First-principles data

PBE+U predicts that GaGdCa₂As₃ in Pnma has a cell volume per atom of 25 Å³ per atom.
r²SCAN+D3(BJ) gives Ca3PSb in Pmm2 a cell volume per atom of 34 Å³ per atom.
DFT (r2SCAN) gives GeSiO₄ in Cc a distance from oxygen to the closest atom in its first coordination shell of 1.600 angstrom and a distance from O to its farthest first-shell neighbor of 1.743 angstrom.
DFT (PBE) gives MnS in P6₃/mmc (remark: doubtful) a density of states N(E) averaged over approximately EF ± 0.2 eV of 0.068 states/eV per atom.
HSE06@PBE gives Al₃InP₂As₂ in Pmm2 (+1.6% uniaxial strain along [100]) a computed E_gap of 1.9 eV.
DFT (PBE) gives PbLi₂NAs in P4/mmm (+0.5% biaxial strain in the (001) plane) a density of states N(E) averaged over approximately EF ± 0.2 eV of 0.584 states/eV per atom, a ΔE vs. the undeformed cell of 0.248 meV atom⁻¹ and a ⟨σ∥⟩ (tension positive) of 0.674 GPa.
MACE-MPA-0 (machine-learned potential) gives Sn₂ZrBa₃O₉ in P4/mmm (remark: without LO-TO splitting) a maximum zone-center phonon frequency (no LO-TO splitting) of 657 cm⁻¹.
DFT (r2SCAN) gives Zn₂CdMgSi₂O₈ in C2 (-1% biaxial strain in the (010) plane) a computed E_gap of 3.2 eV.
PET-OMAD-S (machine-learned potential) gives CsCl-type PdCu a Hill shear modulus of 47.60 GPa, an E_VRH of 130.5 GPa, a C11 of 184.9 GPa, a C12 of 159.4 GPa, a C44 of 105.3 GPa and a Hill-averaged Poisson ratio of 0.370.
DFT (PBEsol) gives Y₂O₂Te in I4/mmm (-1% biaxial strain in the (001) plane) a cell volume per atom of 18 Å³ per atom.
DFT (PBEsol) gives CaCd2 in P6/mmm a ρ of 5.898 g/cc, a mean nearest-neighbor separation of 3.010 angstrom, a cell parameter a of 4.917 angstrom, a unit-cell edge length c of 3.563 angstrom and an average distance from the Cd site to its 10 nearest neighbors of 3.219 angstrom.
Measurements on unstrained NiMnO3 (ilmenite, R-3) find a = 4.905 Å (298 K). DFT (PBEsol) predicts that ilmenite-type NiMnO₃ (-0.8% biaxial strain in the (11-20) plane) has a cell parameter a of 4.818 angstrom, a unit-cell edge length c of 13.24 angstrom, a ρ of 6.006 g/cc, a mean nearest-neighbor separation of 1.870 angstrom, a distance from manganese to the closest atom in its first coordination shell of 1.852 angstrom and a distance from Mn to its farthest first-shell neighbor of 1.937 angstrom.